{"formula": "a Si dangling bond (backed by two N and one O) near the interface of SiO2 on Si3N4", "case": "0.7 Å into the amorphous Si3N4 from interface 2", "xc": "hybrid DFT (HSE06)", "remark": "one site in one model; this method missed its lab check; includes rebonding", "vertical level above valence band of amorphous Si3N4 (charge 0 to -1) [eV]": 4.22, "relaxation energy after the vertical transition (charge 0 to -1) [eV]": 1.85, "vertical level above valence band of amorphous Si3N4 (charge -1 to 0) [eV]": 0.54, "relaxation energy after the vertical transition (charge -1 to 0) [eV]": 1.83, "mass-weighted displacement ΔQ between the charge states (0/-1) [amu^½ Å]": 5.5}